Calculated properties

Crystal & Symmetry & Method & Total magnetic moment per atom [μ_B/atom] \\
\hline
In2MoO3 (indium molybdenum oxide) & #143 & r²SCAN & 0.00 \\
millerite (NiS) & R3m & r²SCAN & 0.00 \\
CrHfF6 & I4/mmm & r²SCAN & 0.00 \\
Zr4CN3 & #221 & r²SCAN & 0.00 \\